Simulation summary

orthorhombic La2PdCu3As4 in C222, gold incorporated on the copper sublattice (4-fold site), 1 in 9 by PET-OMAD-S (machine-learned potential) => energy of substitution 0.01 eV